First-principles data

Within r²SCAN, Zr$_{6}$Ir$_{7}$Al$_{16}$ [Fm$\bar{3}$m] is found to have a 4d-projected electron count per Zr site in the occupied bands of 3.1, a mean energy of the filled zirconium 4d states measured from the Fermi level of -1.82 eV, a 5d-projected electron count per Ir site in the occupied bands of 8.2, a mean energy of the filled iridium 5d states measured from the Fermi level of -3.31 eV, a 3p-projected electron count per Al site in the occupied bands of 2.2 and a mean energy of the filled aluminum 3p states measured from the Fermi level of -3.85 eV.

Fe3Pt [I4/mmm] was studied in r²SCAN, where its bare Drude plasma energy equals 6.29 eV, its smallest eigenvalue of the unscreened plasma frequency tensor equals 6.19 eV, its −ε$_{1}$/ε$_{2}$ at 633 nm equals 0.30, its solar-weighted absorptance of an optically thick sample equals 34 %, its T$_{vis}$ of a 10 nm film equals 21 % and its width of the photon-energy range with hyperbolic dispersion equals 0.00 eV.

Ba$_{3}$Zn$_{2}$Si$_{4}$ [C2/m] was studied in r²SCAN, where its interband ε$_{2}$ at 3 eV equals 13 and its interband ε$_{2}$ at 5 eV equals 8.3.

ScNi4Pd [F-43m] was studied in r²SCAN, where its average volume per atom equals 12.7 Å^3/atom.

Ni$_{2}$Fe$_{3}$Sn(PO$_{4}$)$_{6}$ [R3] was studied in r2SCAN+U, where its 3d-projected electron count per Ni site in the occupied bands equals 8.2, its mean energy of the filled nickel 3d states measured from the Fermi level equals -2.88 eV, its 3d-projected electron count per Fe site in the occupied bands equals 5.6, its mean energy of the filled iron 3d states measured from the Fermi level equals -5.69 eV, its 5s-projected electron count per Sn site in the occupied bands equals 0.6 and its mean energy of the filled tin 5s states measured from the Fermi level equals -8.58 eV.

Zr$_{2}$Si [P$\bar{6}$2m] was studied in r²SCAN, where its shortest Zr–Si bond length equals 2.67 Å.

BaSrAg$_{2}$As$_{2}$ [P$\bar{3}$m1] was studied in r2SCAN+rVV10, where its electron DOS mass m$_{de}$ equals 0.085 m_0, its N$_{C}$ (300 K) equals 6.2e+17 cm⁻³, its ΔE to next CB equals 0.56 eV, its hole effective mass m$_{p}$* equals 0.18 m_0, its valence-band density-of-states effective mass equals 0.35 m_0 and its N$_{V}$ (300 K) equals 5.3e+18 cm⁻³.

Sm$_{2}$SiO$_{4}$Te [Pbcm] was studied in r²SCAN (remark: 4f levels left out), where its hydrostatic pressure coefficient of the energy gap equals 8.3 meV/GPa, its theoretical V(dE_g/dV) equals -0.98 eV, its theoretical volume deformation potential of the minimum direct band gap equals -0.98 eV and its bulk modulus under hydrostatic loading equals 119 GPa.

La$_{6}$Ir$_{3}$Ag [P2$_{1}$/m] was studied in r²SCAN, where its shortest La–Ir bond length equals 2.82 Å and its shortest La–Ag bond length equals 3.28 Å.

Within r²SCAN, VPt$_{6}$Zn [P4/mmm] is found to have a shear modulus G of 97.9 GPa, a Young's modulus of elasticity of 259 GPa, a Poisson's ratio of 0.32, a density of 18.1 g cm⁻³, a bulk modulus under hydrostatic loading of 246 GPa and a universal elastic anisotropy index of 0.20.

Within r2SCAN shifted to the HSE06 gap, RhSbO4 [Pnc2] is found to have a theoretical E$_{onset}$ − E$_{g}$ of 0.20 eV, a direct optical absorption onset E$_{onset}$ at 10 μm⁻¹ of 3.02 eV, a direct contribution to the absorption coefficient at 589 nm of 0.00 per μm and a photovoltaic efficiency limit of a 0.5 μm film from direct optical transitions of 9.0 %.

Within r²SCAN, Zr$_{2}$Ni [Pnma] is found to have a reflectance at 450 nm of 52 %, a reflectance at 550 nm of 48 %, a reflectance at 633 nm of 53 % and a reflectance at 650 nm of 53 %.